Simulation summary

r²SCAN+rVV10 predicts that GaSnO2 (C2/m) has a crystallographic density Dx of 6.12 g cm⁻³, an E_compound − E_competing phases of 53 meV/atom, a cohesive energy per atom of 4.70 eV/atom and a Fermi-level density of states of 0.08 per eV per atom.
r²SCAN+U+rVV10 gives NiBiY2O6 (#2) a crystallographic density Dx of 7.07 g cm⁻³, an E_compound − E_competing phases of 131 meV/atom and a Fermi-level density of states of 0.07 per eV per atom.
r²SCAN gives GaHf (#123) (ISPIN = 1) a crystallographic density Dx of 11.42 g cm⁻³, a cohesive energy per atom of 5.04 eV/atom and a Fermi-level density of states of 0.545 per eV per atom.
r²SCAN+U predicts that Tc3AlCu3LaO12 (#148) has a crystallographic density Dx of 6.69 g cm⁻³ and an E_compound − E_competing phases of 14 meV/atom.